First-principles data

With HSE06, we obtain for a substitutional lead impurity at the scandium site in C-type scandium oxide (Wyckoff 8a site with 6 O neighbours, mean distance 2.12 Å, chemical potentials set to the elemental phases) (remark: a hybrid suits this metal reservoir poorly; not checked against measurements) a defect formation energy at mid-gap of 8.30 eV, an energetically most favorable charge state, Fermi level halfway between VBM and CBM of 1 e, a formation energy (charge +1, Fermi level at VBM) of 5.44 eV and a formation energy (charge -1, Fermi level at VBM) of 11.35 eV.
With r²SCAN with HSE06 band edges, we obtain for Ag on Ta's site in Ta3N5 (space group Cmcm) (on the 8f site with 6 N neighbours at a mean 2.09 Å, with the pure elements as reservoirs) (remark: not checked against measurements) a defect formation energy at mid-gap of 8.65 eV and an energetically most favorable charge state, Fermi level halfway between VBM and CBM of 2 e.
Calculations on a substitutional gold impurity at the molybdenum site in α-molybdenum trioxide (using elemental reference phases for the atomic chemical potentials) with HSE06 (remark: a hybrid suits this metal reservoir poorly; not checked against measurements) yield a defect formation energy at mid-gap of 10.38 eV, an energetically most favorable charge state, Fermi level halfway between VBM and CBM of 0.00 e, a formation energy (charge +1, Fermi level at VBM) of 9.32 eV, a formation energy (charge 0, Fermi level at VBM) of 10.38 eV, a formation energy (charge -3, Fermi level at VBM) of 18.01 eV and a formation energy (charge -4, Fermi level at VBM) of 21.03 eV.
With rev-vdW-DF2 with HSE06 band edges, we obtain for a substitutional germanium impurity at the magnesium site in magnesium zinc selenide MgZnSe2 (space group P-4m2) (chemically ordered alloy, elemental reservoirs (Δμi = 0 for all species)) (remark: not checked against measurements) a defect formation energy at mid-gap of 2.94 eV and an energetically most favorable charge state, Fermi level halfway between VBM and CBM of 1 e.
With r²SCAN with HSE06 band edges, we obtain for lithium in an interstitial position in rhombohedral barium titanate (using elemental reference phases for the atomic chemical potentials) (remark: a lower state may be missing; not checked against measurements) a defect formation energy at mid-gap of -0.57 eV and an energetically most favorable charge state, Fermi level halfway between VBM and CBM of 1 e.
Calculations on potassium in an interstitial position in Al4 As1 Sb3 (space group P-43m) (chemically ordered alloy, elemental reservoirs (Δμi = 0 for all species)) with rev-vdW-DF2 with HSE06 band edges (remark: a lower state may be missing; not checked against measurements) yield a defect formation energy at mid-gap of 1.15 eV and an energetically most favorable charge state, Fermi level halfway between VBM and CBM of 1 e.
With rev-vdW-DF2 with HSE06 band edges, we obtain for Cd on In's site in InAl3As4 (space group P-43m) (an ordered alloy, with the pure elements as reservoirs) (remark: not checked against measurements) a defect formation energy at mid-gap of 0.43 eV and an energetically most favorable charge state, Fermi level halfway between VBM and CBM of -1 e.
With rev-vdW-DF2 with HSE06 band edges, we obtain for a substitutional cobalt impurity at the aluminum site in luzonite-type Ga3AlAs4 (chemically ordered alloy, elemental reservoirs (Δμi = 0 for all species)) (remark: not checked against measurements) a defect formation energy at mid-gap of 1.99 eV and an energetically most favorable charge state, Fermi level halfway between VBM and CBM of -1 e.